1. SnW3S4Se4 (space group P-6m2): rVV10 (remark: doubtful: the cell and its end members may not have kept one structure) energy of mixing from WSSe and SnSSe in the P-6m2 structure 56.70 meV/atom
2. Sn3WS4Se4 (space group P-6m2): rVV10 (remark: doubtful: the cell and its end members may not have kept one structure) energy of mixing from WSSe and SnSSe in the P-6m2 structure 110.4 meV/atom